Simulation summary

HSE06 gives a neutral missing carbon atom (v_C) in Nb2Hf2CN3 (space group P4/mmm) (calculated in a cell of 32 atoms) a density of states within about 0.4 eV of the Fermi level of 0.325 states/eV per atom.
r2SCAN gives AuAl (space group P4/nmm) a volume of 16.8 Å³/atom.
PBEsol predicts that the (11-20) surface plane of ZnHg3Te4 (space group R3m) (slab thickness = 9.1 Å) has an ionization energy of 4.98 eV.
HSE06 predicts that vanadium incorporated on the zirconium sublattice in AgPdZr (space group P4/nmm) (1 of 8 replaced) (remark: doubtful: it includes the strain energy of another functional's geometry) has a substitution energy of 1.16 eV.
HSE06 gives the (001) surface plane of RbSb (space group P2_12_12_1) (slab thickness = 19.1 Å) a calculated band gap of 1.24 eV. Experimentally, bulk RbSb (P212121) has a band gap of 0.88 eV.
vdW-DF3-opt2 predicts that magnesium incorporated on the zinc sublattice (Mg_Zn) (site 1 of 3) in Zn3Cd5Se6Te2 (space group R3m) (1 of 9 replaced) has a substitution energy of -1.32 eV.
HSE06+D3(BJ) gives a neutral Te vacancy (site 2 of 7) in HfZr3SeTe7 (space group Pm) (24-atom cell) a density of states within about 0.4 eV of the Fermi level of 0.221 states/eV per atom.
rev-vdW-DF2 gives Zn5Pd (space group Amm2) a density of states within about 0.2 eV of the Fermi level of 0.263 states/eV per atom.
r2SCAN predicts that neutral iron on the iridium site (Fe_Ir) in IrFe7 (space group I4/mmm) (32-atom supercell, Fe-rich conditions) has a formation energy of 0.01 eV.
SCAN+rVV10 gives SnSc2MgSi (space group Pmc2_1) a density of states within about 0.4 eV of the Fermi level of 0.411 states/eV per atom.
LDA predicts that phosphorus incorporated on the oxygen sublattice (P_O) in Li2O (space group P4_2/mnm) (1 of 8 replaced) has a substitution energy of 6.72 eV.
HSE06 gives the (100) surface plane of Bi2Mn2Ba (space group I4/mmm) (slab thickness = 9.1 Å) (remark: not the ground state) a work function of 3.65 eV.
HSE06 predicts that the (110) surface plane of CuAu2Ta (space group P4mm) (slab thickness = 10.1 Å) (remark: doubtful: it includes the strain energy of another functional's geometry) has a surface energy of 1.65 J/m2.
HISS gives WTaS3Se (space group Cm) a density of states within about 0.4 eV of the Fermi level of 0.313 states/eV per atom.
HSE06 gives rhodium incorporated on the germanium sublattice (Rh_Ge) in alpha-quartz GeO2 (space group P3_121) (16.7% Rh-doped) a lattice constant a of 4.989 Å, a lattice constant c of 5.952 Å, a mean distance from the doped site to its 4 nearest neighbours of 1.883 Å and a change in volume per atom of 0.600 %.
PBEsol+DMFT gives neutral hydrogen in an interstitial position (H_i) in NbAlO4 (space group C2/c) (calculated in a cell of 24 atoms) a largest lasting moment of a d shell in the paramagnet of 0.910 μB and a largest instantaneous moment of a d shell of 1.525 μB.
vdW-DF-C09 gives La2Sr2O5 (space group Cmce) a calculated smallest direct gap of 3.402 eV.
r2SCAN predicts that Ti substituting for In in In2Si2O7 (space group C2/m) (1 in 8) has a lattice constant a of 6.627 Å, a lattice constant b of 8.610 Å, a lattice constant c of 4.690 Å, a mean distance from the doped site to its 6 nearest neighbours of 2.081 Å and a change in volume per atom of -1.084 %.
r2SCAN+SOC gives a neutral missing magnesium atom (v_Mg) in In9Mg2Sr3 (space group C2/m) (calculated in a cell of 28 atoms) a density of states within about 0.4 eV of the Fermi level of 0.355 states/eV per atom.
r2SCAN gives chlorine incorporated on the sulfur sublattice (Cl_S) (site 5 of 5) in HgSn2Pb2S5 (space group Cm) (1 of 15 replaced) a substitution energy of -0.30 eV.
r2SCAN gives antimony incorporated on the aluminum sublattice (Sb_Al) in C38-type AlMnGe (1 of 8 replaced) a density of states within about 0.4 eV of the Fermi level of 0.436 states/eV per atom, a spin polarisation near the Fermi level of 4.72 %, a net spin moment of the cell of 22.25 μB and a largest spin moment on one atom of 3.081 μB.
HSE06 predicts that the (110) surface plane of BiInMg (space group F-43m) (slab thickness = 5.0 Å) has a calculated band gap of 0.15 eV.
PET-MAD-S 1.6 (machine-learned potential) predicts that neutral silver on the copper site (Ag_Cu) in CuAgLaGe2 (space group I-4m2) (25-atom supercell, referenced to the pure elements) has a formation energy of 0.07 eV.
PBEsol predicts that the (11-20) surface plane of HfBe2 (space group P6/mmm) (slab thickness = 5.7 Å) has a surface energy of 2.70 J/m2.
r2SCAN+rVV10 gives Pb substituting for Ag in LaAgO (space group P4/nmm) (1 in 8) (remark: doubtful) a substitution energy of -0.47 eV.
PET-OMat-S (machine-learned potential) predicts that AuPtLaSi2 (space group P4/nmm) has a volume of 19.1 Å³/atom.
HSE06 predicts that a neutral native oxygen interstitial (O_i) in WMnGa2O8 (space group Cmmm) (24-atom supercell, referenced to the pure elements) (remark: doubtful: it includes the strain energy of another functional's geometry) has a formation energy of 2.53 eV.
r2SCAN predicts that the (010) surface plane of Al3Ga2Ag (space group C2/m) (slab thickness = 13.0 Å) has a surface energy of 0.75 J/m2.
PBEsol gives Mn substituting for Cu (site 1 of 3) in CoCu5Sn6 (space group R-3) (1 in 20) (remark: doubtful) a spin polarisation near the Fermi level of -0.51 % and a net spin moment of the cell of 2.596 μB.
PBEsol gives the (110) surface of ZrNiBi (space group F-43m) (8.8 Å film) a surface energy of 1.01 J/m2.
PBEsol gives AlHf3P (space group Cmcm) a density of states within about 0.4 eV of the Fermi level of 0.628 states/eV per atom.
PBEsol+DMFT gives a (110)-oriented film of GaV2 (t ≈ 11 Å, outermost Ga atoms replaced with Ge) a largest lasting moment of a d shell in the paramagnet of 0.875 μB, a largest instantaneous moment of a d shell of 2.099 μB and a mass enhancement of the quasiparticles of 1.790.